Simulation summary

When a (1 1 0)-oriented cubic lead fluoride surface is calculated with r²SCAN+rVV10, the surface energy is 0.42 J/m^2.
When the (110) surface of LiPdIn2 in Fm-3m is calculated with r²SCAN+rVV10, the surface energy is 0.89 J/m^2.
We ran DFT-r2SCAN on a (0 0 1)-oriented orthorhombic Be1 Si1 Y2 surface in Amm2, No. 38 and found that its surface energy is 0.89 J/m^2.
We ran DFT-r2SCAN on a (0001)-oriented rhombohedral Al4 Mn1 Ni3 surface in R-3m, No. 166 and found that its surface energy is 1.75 J/m^2.
We ran DFT-r2SCAN on a (01-12)-oriented rhombohedral Ga2 Ir1 Li4 Pt1 surface in R3m, No. 160 and found that its surface energy is 0.88 J/m^2.
When the (10-11) surface of Pb3Ir2S3 in R-3 is calculated with r²SCAN+rVV10 (remark: may be polar), the surface energy is 0.99 J/m^2.
When a (10-11)-oriented rhombohedral Os1 Pt7 Ru8 Sc15 V1 surface in R3m, No. 160 is calculated with DFT-r2SCAN, the surface energy is 2.06 J/m^2.
We ran DFT-r2SCAN on the (01-15) surface of Si4BC4P in R3m (remark: may be polar) and found that its surface energy is 3.13 J/m^2.
When a (0001)-oriented trigonal As2 Mg1 O6 surface in P-31m, No. 162 is calculated with DFT-r2SCAN, the surface energy is 1.07 J/m^2.
When the (001) surface of ZrAs2 in P4/nmm is calculated with DFT-r2SCAN, the surface energy is 0.83 J/m^2.
When a (10-10)-oriented trigonal Se3 Te1 surface in P3121, No. 152 is calculated with r²SCAN+rVV10, the surface energy is 0.20 J/m^2.
When a (0001)-oriented trigonal Bi1 K1 O6 Te1 surface in P312, No. 149 is calculated with DFT-r2SCAN (remark: may be polar), the surface energy is 0.78 J/m^2.
We ran DFT-r2SCAN on a (0 0 1)-oriented surface of orthorhombic scandium(III) selenide (Sc2Se3) in Fddd, No. 70 and found that its surface energy is 0.48 J/m^2.
We ran DFT-r2SCAN on a (1 1 0)-oriented monoclinic Ag2 Mg1 S1 Se3 Si1 surface in Cm, No. 8 (remark: perhaps lowered by a distortion) and found that its surface energy is 0.38 J/m^2.
We ran DFT-r2SCAN on a (1 0 0)-oriented orthorhombic Ga1 Ir1 O4 surface in Cmmm, No. 65 and found that its surface energy is 0.74 J/m^2.
We ran r²SCAN+rVV10 on the (001) surface of La3CoC4 in C2/m (no spin) and found that its surface energy is 1.29 J/m^2.